gas-phase reaction Ti(OtBu)4 → Ti(OtBu)3 + OtBu / a collision-limit estimate on ωB97M-V//PBE0-D3(BJ) (remark: not checked against measurements) / upper bound on log10(k∞/s⁻¹) at 200 °C: -21.7 / upper bound on log10(k∞/s⁻¹) at 300 °C: -14.0 / upper bound on log10(k∞/s⁻¹) at 400 °C: -8.5
the gas-phase reaction Ga(NH2) → Ga + NH2 / a collision-limit estimate on ωB97M(2)//PBE0-D3(BJ) (remark: not checked against measurements) / upper bound on log10(k∞/s⁻¹) at 200 °C: -24.4 / upper bound on log10(k∞/s⁻¹) at 300 °C: -17.4 / upper bound on log10(k∞/s⁻¹) at 400 °C: -12.4
gas-phase reaction Pt(CO)4 → Pt(CO)3 + CO / a collision-limit estimate on ωB97M-V//PBE0-D3(BJ) (remark: not checked against measurements) / upper bound on log10(k∞/s⁻¹) at 200 °C: 13.0
the gas-phase reaction SiH3(iBu) → SiH3 + iBu / a collision-limit estimate on r²SCAN-D4//PBE0-D3(BJ) (remark: not checked against measurements) / upper bound on log10(k∞/s⁻¹) at 200 °C: -16.7 / upper bound on log10(k∞/s⁻¹) at 300 °C: -10.4 / upper bound on log10(k∞/s⁻¹) at 400 °C: -6.1
the gas-phase reaction [InCl2(SMe)]2 → 2 InCl2(SMe) / a collision-limit estimate on ωB97M(2)//PBE0-D3(BJ) (remark: not checked against measurements) / upper bound on log10(k∞/s⁻¹) at 200 °C: 0.6 / upper bound on log10(k∞/s⁻¹) at 300 °C: 4.0 / upper bound on log10(k∞/s⁻¹) at 400 °C: 6.4
gas-phase reaction Nb(vinyl)F4 → NbF4 + vinyl / a collision-limit estimate on ωB97M-V//PBE0-D3(BJ) (remark: not checked against measurements) / upper bound on log10(k∞/s⁻¹) at 200 °C: -9.5 / upper bound on log10(k∞/s⁻¹) at 300 °C: -4.5 / upper bound on log10(k∞/s⁻¹) at 400 °C: -1.0
gas-phase reaction PtI2 → PtI + I / a collision-limit estimate on PBE0-D3(BJ) (remark: not checked against measurements; spin-orbit coupling is treated only roughly) / upper bound on log10(k∞/s⁻¹) at 200 °C: -10.2 / upper bound on log10(k∞/s⁻¹) at 300 °C: -5.4 / upper bound on log10(k∞/s⁻¹) at 400 °C: -2.1
gas-phase reaction Ni(C2Me2)(CO)3 → Ni(C2Me2)(CO)2 + CO, C2Me2: 2-butyne / a collision-limit estimate on CCSD(T)//PBE0-D3(BJ) (remark: not checked against measurements) / upper bound on log10(k∞/s⁻¹) at 200 °C: 10.9 / upper bound on log10(k∞/s⁻¹) at 300 °C: 11.9 / upper bound on log10(k∞/s⁻¹) at 400 °C: 12.5
gas-phase reaction AlBr → Al + Br / a collision-limit estimate on ωB97M-V//PBE0-D3(BJ) (remark: not checked against measurements) / upper bound on log10(k∞/s⁻¹) at 200 °C: -33.4 / upper bound on log10(k∞/s⁻¹) at 300 °C: -24.9 / upper bound on log10(k∞/s⁻¹) at 400 °C: -19.0
gas-phase reaction WCl6 → WCl5 + Cl / a collision-limit estimate on ωB97M-V//PBE0-D3(BJ) (remark: not checked against measurements; spin-orbit coupling is treated only roughly) / upper bound on log10(k∞/s⁻¹) at 200 °C: -2.2 / upper bound on log10(k∞/s⁻¹) at 300 °C: 1.3 / upper bound on log10(k∞/s⁻¹) at 400 °C: 3.7
gas-phase reaction As(SH)3 → As(SH)2 + SH / a collision-limit estimate on CCSD(T)//PBE0-D3(BJ) (remark: not checked against measurements) / upper bound on log10(k∞/s⁻¹) at 200 °C: -7.8 / upper bound on log10(k∞/s⁻¹) at 300 °C: -3.3 / upper bound on log10(k∞/s⁻¹) at 400 °C: -0.1
gas-phase reaction ZrCl3I → ZrCl3 + I / a collision-limit estimate on r²SCAN-D4//PBE0-D3(BJ) (remark: not checked against measurements) / upper bound on log10(k∞/s⁻¹) at 200 °C: -19.8 / upper bound on log10(k∞/s⁻¹) at 300 °C: -13.5 / upper bound on log10(k∞/s⁻¹) at 400 °C: -9.0
gas-phase reaction HfCp2(OMe)2 → HfCp2(OMe) + OMe / a collision-limit estimate on PBE0-D3(BJ) (remark: not checked against measurements) / upper bound on log10(k∞/s⁻¹) at 200 °C: -24.3 / upper bound on log10(k∞/s⁻¹) at 300 °C: -16.7 / upper bound on log10(k∞/s⁻¹) at 400 °C: -11.4
gas-phase reaction SbH2(OtBu) → SbH2 + OtBu / a collision-limit estimate on r²SCAN-D4//PBE0-D3(BJ) (remark: not checked against measurements) / upper bound on log10(k∞/s⁻¹) at 200 °C: -8.9 / upper bound on log10(k∞/s⁻¹) at 300 °C: -4.2 / upper bound on log10(k∞/s⁻¹) at 400 °C: -0.8
gas-phase reaction Sc(NCO)3 → Sc(NCO)2 + NCO / a collision-limit estimate on CCSD(T)//PBE0-D3(BJ) (remark: not checked against measurements) / upper bound on log10(k∞/s⁻¹) at 200 °C: -38.6 / upper bound on log10(k∞/s⁻¹) at 300 °C: -28.5 / upper bound on log10(k∞/s⁻¹) at 400 °C: -21.5
gas-phase reaction CuCp2 → CuCp + Cp / a collision-limit estimate on CCSD(T)//PBE0-D3(BJ) (remark: not checked against measurements; a large T1 diagnostic) / upper bound on log10(k∞/s⁻¹) at 200 °C: -4.8 / upper bound on log10(k∞/s⁻¹) at 300 °C: -0.7 / upper bound on log10(k∞/s⁻¹) at 400 °C: 2.1